Simulation summary

When Ca2ScNbO6 (space group P4/mmm) is calculated with DFT (PBE), the volume is 13.1 Å^3/atom.

When CoCu (space group No. 65) is calculated with DFT (PBEsol), the volume is 10.9 Å^3/atom.

We ran DFT (PBEsol) on ZrSiC2 (space group R3m) and found that its calculated bandgap energy is 0.94 eV.

We ran DFT (PBE) on La$_{2}$O$_{2}$Te (space group No. 139) ((001)-plane biaxial strain: -2%) and found that its minimum optical phonon frequency ω$_{min}$ at the Γ point (imaginary modes negative) is 74.21 1/cm and its mean electronic dielectric constant ε$_{∞}$ is 7.174.

We ran DFT (PBEsol) on FeCo9 (space group P-6m2) and found that its N(E) within ~0.2 eV of E$_{F}$ is 0.935 states/eV per atom, its DOS spin polarization near E$_{F}$ is -62.05 % and its largest local magnetic moment (spin contribution) is 2.441 μB.

We ran PET-OMat-S (machine-learned potential) on Zr4NbN5 (space group Immm) and found that its enthalpy of formation is -1.64 eV per atom.

We ran r2SCAN meta-GGA on Ti$_{4}$Co$_{5}$Ni (space group No. 123) and found that its N(E) within ~0.2 eV of E$_{F}$ is 0.727 states/eV per atom, its DOS spin polarization near E$_{F}$ is -3.58 % and its largest local magnetic moment (spin contribution) is 1.615 μB.

We ran rev-vdW-DF2 on MoReS4 (space group P-6m2) (at 6 GPa) and found that its N(E) within ~0.2 eV of E$_{F}$ is 0.452 states/eV per atom.

We ran r2SCAN meta-GGA on L21 VMn$_{2}$Si (remark: doubtful) and found that its N(E) within ~0.2 eV of E$_{F}$ is 0.429 states/eV per atom, its mean Fermi velocity ⟨v$_{F}$⟩ is 3.064 10⁵ m/s, its DOS spin polarization near E$_{F}$ is -99.24 % and its largest local magnetic moment (spin contribution) is 0.869 μB.

We ran rev-vdW-DF2 on MnAsTe$_{3}$ (space group No. 12) and found that its volumetric mass density is 6.246 g/cm3, its average nearest-neighbor distance is 2.630 Å, its cell parameter a is 7.140 Å, its cell length b is 12.02 Å, its lattice constant c is 6.720 Å and its lattice angle β of the conventional cell is 109.0 °.

When monoclinic BaBiO$_{3}$ (space group No. 12) is calculated with r2SCAN meta-GGA, the shortest Bi–X distance (X in the first shell) is 2.127 Å and the largest Bi–ligand distance in the first coordination shell is 2.303 Å.

We ran SevenNet-0 (machine-learned potential) on HfSnS$_{4}$ (space group No. 166) and found that its polycrystalline shear modulus in the Voigt-Reuss-Hill approximation is 19.32 GPa, its isotropic Young's modulus in the Voigt–Reuss–Hill (VRH) scheme is 53.98 GPa, its single-crystal elastic constant C11 is 105.3 GPa, its single-crystal elastic constant C12 is 70.08 GPa, its single-crystal elastic constant C13 is 81.94 GPa and its single-crystal elastic constant C33 is 117.4 GPa.

When Sb2RuCoO6 (space group P4mm) is calculated with rev-vdW-DF2, the volume is 12.9 Å^3/atom.

We ran DFT (PBEsol) on Ca$_{2}$SnS$_{4}$ (space group No. 40) (remark: doubtful: it includes the strain energy of another functional's geometry) and found that its enthalpy of formation is -1.37 eV per atom.

When MgAgInSn (space group No. 216) (in the MgAgHgSn lattice) is calculated with DFT (PBEsol), the average nearest-neighbor distance is 3.015 Å and the avg. NN distance at the In site (8 neighbors) is 3.015 Å.

We ran DFT (PBEsol) on HfZrS2Se2 (space group C2) (C2 order with 50% unlike pairs) and found that its volume is 29.9 Å^3/atom.